DFT results

## hydroxylated α-Al2O3(0001) with 5.1 terminal and 5.1 bridging OH per nm², etch step *Al + *OH + HCl(g) → *Al-Cl + H2O(g) (HCl turning OH into H2O), periodic slab with a lateral area of 1.37 nm²
r2SCAN+rVV10 results
remark: the saddle covers only a later part of the step
zero-point correction to the activation barrier (from the start of the path): 0.03 eV
zero-point correction to the transition-state energy (relative to the separated reactants): 0.14 eV

## pristine monoclinic ZrO2(001), etch step *Zr + *OH + HBr(g) → *Zr-Br + H2O(g) (HBr turning OH into H2O; once the site has reacted with 1 HBr), periodic slab with a lateral area of 1.07 nm²
r2SCAN+rVV10 results
remark: the path doesn't form the gaseous product; the surface is metastable, as it has a lower form
zero-point correction to the activation barrier (from the adsorbed state): -0.05 eV
zero-point correction to the transition-state energy (relative to the separated reactants): -0.01 eV

## anatase TiO2(001) ALD starting surface with 4.7 terminal hydroxyls (OH) per nm², reaction O-H* + AlCl3 → O-AlCl2* + HCl (first ligand exchange), 1.28 nm² slab cell
r2SCAN+rVV10 results
zero-point correction to the activation barrier (from the adsorbed state): -0.13 eV
zero-point correction to the transition-state energy (relative to the separated reactants): -0.09 eV
zero-point correction to the adsorption energy before reaction: 0.04 eV
zero-point correction to the reaction energy (from the separated reactants to the separated products): -0.08 eV

## (2×1)-reconstructed Si0.5Ge0.5(100) surface with each dimer atom terminated by one chlorine atom, etch step (*Ge)SiCl3 + *Ge-Cl → *Ge + *Ge + SiCl4(g) (SiCl4 leaving, with a neighbour's Cl; once the site has reacted with 2 Cl2), at the Si that starts bonded to Cl at 2.07, Cl at 2.07, Cl at 2.08, Cl at 2.68 and Ge at 2.55 Å, whose 2.55 Å bond breaks, 1.22 nm² cell
r2SCAN+rVV10 results
remark: includes the strain of a crowded layer; one random arrangement of the alloy
zero-point correction to the activation barrier: -0.01 eV

## OH-terminated α-cristobalite SiO2(101), 4.9 single SiOH/nm², reaction O-Cu(acac)* + N2H4 → O-Cu(NHNH2)* + Hacac (co-reactant's ligand exchange; following O-H* + Cu(acac)2 → O-Cu(acac)* + Hacac; the grafted Cu is bonded to one O of the surface), 1.63 nm² slab cell
r2SCAN+rVV10 results
zero-point correction to the activation barrier (from the adsorbed state): -0.09 eV
zero-point correction to the transition-state energy (relative to the separated reactants): 0.02 eV
zero-point correction to the adsorption energy before reaction: 0.11 eV
zero-point correction to the reaction energy (from the separated reactants to the separated products): 0.02 eV

## clean GaAs(001)-c(4×4)β, reaction In(CH3)3(g) → In(CH3)2* + CH3* (dissociative adsorption) at the two atoms of one dimer (bare As and bare As), the dimer is the middle one of its block, 1.28 nm² cell
r2SCAN+rVV10 results
zero-point correction to the activation barrier (from the adsorbed state): 0.02 eV
zero-point correction to the transition-state energy (relative to the separated reactants): 0.05 eV
zero-point correction to the adsorption energy before reaction: 0.03 eV
zero-point correction to the reaction energy (from the separated reactants to the product): 0.10 eV

## Ge(100)-(2×1)-H with singly H-terminated dimer atoms, reaction Ge-H* + AlCl3 → Ge-AlCl2* + HCl (ligand exchange on a hydrogen-ended surface), 1.28 nm² slab cell
r2SCAN+rVV10 results
remark: other bonds change too
zero-point correction to the activation barrier (from the adsorbed state): -0.12 eV
zero-point correction to the transition-state energy (relative to the separated reactants): -0.10 eV
zero-point correction to the reaction energy (from the separated reactants to the separated products): -0.04 eV

## β-Si3N4(0001) bearing 6.0 NH2 groups and 6.0 NH groups per nm², reaction Ni(CO)4 → Ni(CO)3* + CO (neutral ligand's displacement), 1.50 nm² slab cell
r2SCAN+rVV10 results
zero-point correction to the activation barrier (from the adsorbed state): -0.07 eV
zero-point correction to the transition-state energy (relative to the separated reactants): -0.06 eV
zero-point correction to the adsorption energy before reaction: 0.01 eV
zero-point correction to the reaction energy (from the separated reactants to the separated products): -0.04 eV

## θ-phase TaN(0001) with one monolayer of NH occupying the lattice sites of the next N layer, reaction N-H* + MoO2Cl2 → N-MoO2Cl* + HCl (first ligand exchange), 0.89 nm² slab cell
r2SCAN+rVV10 results
remark: a structure isn't fully relaxed; its electronic state is in doubt
zero-point correction to the activation barrier (from the adsorbed state): -0.14 eV
zero-point correction to the adsorption energy before reaction: -0.01 eV

## unpassivated MgO(100) surface, reaction TiCl4 → TiCl3* + Cl* (dissociative adsorption), 1.41 nm² slab cell
r2SCAN+rVV10 results
remark: the saddle covers only part of the step
zero-point correction to the activation barrier (from the adsorbed state): -0.02 eV
zero-point correction to the transition-state energy (relative to the separated reactants): 0.00 eV

## clean TiN(100) slab, etch step O3(g) → O (on 1 Ti) + O2 (on 2 Ti) (O3 breaking its O-O bond), lateral cell area of 1.16 nm²
r2SCAN+rVV10 results
zero-point correction to the activation barrier (from the adsorbed state): -0.03 eV
zero-point correction to the transition-state energy (relative to the separated reactants): 0.02 eV
zero-point correction to the adsorption energy before reaction: 0.05 eV
zero-point correction to the reaction energy (from the separated reactants to the product): 0.08 eV

## clean gold (111) surface, reaction SiH2Cl2 → SiH2Cl* + Cl* (dissociative adsorption), 1.16 nm² slab cell
r2SCAN+rVV10 results
zero-point correction to the activation barrier (from the adsorbed state): -0.08 eV
zero-point correction to the transition-state energy (relative to the separated reactants): -0.08 eV
zero-point correction to the adsorption energy before reaction: 0.00 eV
zero-point correction to the reaction energy (from the separated reactants to the product): -0.02 eV